DFT results

Calculations on tetragonal Nb5Te4(100) on cubic Y2Ti2O7(110) with r²SCAN+rVV10 (remark: this method failed a lab check: work of separation) yield an ideal work of separation (W_sep) of 0.749 J m⁻².
With r²SCAN+rVV10, we obtain for I41/amd Sn(101) on Pnnm Ti2Se(100) an ideal work of separation (W_sep) of 2.24 J m⁻², a shortest distance across the interface of 2.79 angstrom and a junction contact potential of 0.291 eV.
With r²SCAN+rVV10, we obtain for trigonal TiS2(0001) on tetragonal TlSe(110) an ideal work of separation (W_sep) of 0.323 J m⁻², a shortest distance across the interface of 3.21 angstrom and an interface dipole barrier of 1.36 eV.
With r²SCAN+rVV10, we obtain for Fm-3m Pd(110) on R-3m TlErS2(0001) (remark: this method failed a lab check: work of separation) an ideal work of separation (W_sep) of 1.29 J m⁻².
Calculations on a Ga(010) coating on B-type pentoxide-type Ta2O5(100) with r²SCAN+rVV10 (remark: this method failed a lab check: a work of adhesion's change between two substrates) yield a separation work of 0.690 J m⁻², a work of adhesion (capped at twice the metal surface energy) of 0.691 J m⁻² and a θ_c of 119 degrees.
With r²SCAN+rVV10, we obtain for cubic ThO2(110) on cubic BaSnO3(110), lattice match 4 an ideal work of separation (W_sep) of 1.74 J m⁻², a shortest distance across the interface of 2.03 angstrom and an interface dipole barrier of -1.70 eV.
Calculations on cubic InP(110) on cubic LiAlGe(110) with r²SCAN+rVV10 yield an ideal work of separation (W_sep) of 1.86 J m⁻², a shortest distance across the interface of 2.42 angstrom and an interface dipole barrier of 0.473 eV.
Calculations on tetragonal Mo2N(101) on orthorhombic ZrO2(210) with r²SCAN+rVV10 (remark: this method failed a lab check: work of separation) yield an ideal work of separation (W_sep) of 2.37 J m⁻².